{"compound": "Te", "space_group": "Pm-3m, no. 221", "system": "+2.25% [100]/[001] shear strain", "experiment": "unstrained Te (P3121): band gap 0.33 eV (0 K)", "method": "DFT (PBE)", "theoretical band gap [eV]": 0.00}
{"compound": "InGa3As3Sb", "space_group": "Pmm2, no. 25", "system": "keeping the InGa3P3Sb lattice", "method": "DFT (PBE)", "theoretical band gap [eV]": 0.00}
{"compound": "MgZnSn2O6", "space_group": "R3, no. 146", "method": "hybrid DFT (HSE06)", "theoretical band gap [eV]": 3.77}
{"compound": "NaTlSb2Se4", "space_group": "C2/m", "system": "+2% uniaxial strain along [001]", "method": "HSE06@PBE", "theoretical band gap [eV]": 0.43}
{"compound": "SnSb2P2I2", "space_group": "R3m, no. 160", "method": "PBE+D3(BJ)", "theoretical band gap [eV]": 0.00}
{"compound": "Ge2PBr", "system": "2D sheet, biaxial strain ε∥ = -2.4%", "method": "hybrid DFT (HSE06)", "theoretical band gap [eV]": 1.52}
{"compound": "S2MoO9", "space_group": "Cmmm", "method": "DFT (PBEsol)", "theoretical band gap [eV]": 0.00}
{"compound": "Ti2Ta2NbCo5", "space_group": "P4/mmm, no. 123", "system": "biaxially strained by +1.5% in the (110) plane", "method": "DFT (PBEsol)", "theoretical band gap [eV]": 0.00}